{"formula": "vitreous Ga₂O₃", "case": "reaction Ga-O + HBr → Ga-Br + H-O of one molecule with one Ga-O bond, at one 2.01 Å bond picked as typical, with the attacked Ga bonded to 6 O, and the leaving O to 3 Ga at angles of 112° and 136° to the bond, before the molecule comes", "xc": "r2SCAN+rVV10", "remark": "a learned potential made the glass", "q_Bader(attacked Ga) [e]": 2.02, "Bader charge of the leaving oxygen [e]": -1.30}